Compound & Symmetry & Case & Functional & Remark & Mean electron effective mass [electron masses] & expt. \\
\hline
CuFSeSr & P4/nmm & - & PBEsol & - & 0.24 & - \\
Y3TaS7 & Cmcm & - & PBEsol & doubtful & 0.31 & - \\
wurtzite GaP & P63mc & - & GLLB-SC & - & 0.19 & GaP (F-43m): electron mass 0.25 m_e (n-type, cyclotron mass, B along [100], pulsed-field cyclotron resonance) \\
Ba2Cd2Cu2S5 & C2/m & - & r²SCAN & - & 0.27 & - \\
As2LaLi3 & P-3m1 & - & r²SCAN & - & 0.34 & - \\
Mg6O8Pb & Fm-3m & - & r2SCAN-L & - & 0.38 & - \\
PbCl2-type CdF2 & - & +3% biaxial strain in the (010) plane, other dimensions held & BLYP & - & 0.35 & unstrained CdF2 (Fm-3m): electron mass 0.4 m_e \\
Li2MnSe4Sn & I-4 & +1.5% biaxial strain in the (110) plane & PBEsol & - & 0.89 & - \\
CGe & R3m & on the lattice of SiC & PBEsol & - & 0.39 & - \\
HfN2Pb & P4/nmm & - & PBEsol & - & 0.19 & - \\
C6H2Cl4 & P21/c & - & HSE06+D3(BJ) & - & 1.98 & - \\
Hf2In4O12Sn & P1 & - & r²SCAN & - & 0.29 & - \\